Calculated properties

ScPt2Zn (space group #123); PBEsol+SOC; energy of formation: -0.91 eV per atom
LaNiZnGe (space group #160); PBEsol; lowest optical phonon at the zone centre (negative if imaginary): 93.86 cm⁻¹; resistivity from phonons at 300 K (in the basal plane): 40.75 μΩ cm; resistivity from phonons at 300 K (along c): 90.29 μΩ cm; electron-phonon coupling constant λ: 0.772; electrons' mean free path at 300 K: 3.590 nm
LiSr2CuO4 (space group #123), on the lattice of LiSr2AgO4; HSE03+SOC; calculated smallest direct gap: 2.028 eV
La2AlPtGe2 (space group #7); optB86b-vdW; calculated band gap: 0.00 eV
TaWMo2P4 (space group Fmm2); r2SCAN; volume: 14.8 Å³ per atom
ZrPtGe (space group P63mc); r2SCAN; energy of formation: -1.04 eV per atom
Sn7Se5Te2 (space group #166); r2SCAN; volume: 28.6 Å³ per atom
LaCoC2 (space group Amm2); PBEsol (remark: doubtful); resistivity at 300 K: 73.9 μΩ cm
TaAlAg4 (space group #216); HISS; density of states within about 0.2 eV of the Fermi level: 0.909 states/eV per atom
TaNb2Mo3 (space group Amm2); HSE06; density of states within about 0.2 eV of the Fermi level: 0.551 states/eV per atom
KHg2AlS4 (space group #23); r²SCAN+D3(BJ)+SOC; energy of formation: -0.93 eV per atom
Cs2CdS2 (space group #72), +1.6% biaxial strain in the (010) plane; MACE-MPA-0 (machine-learned potential); energy relative to the unstrained cell: 2.238 meV/atom; mean in-plane stress, positive in tension: 0.609 GPa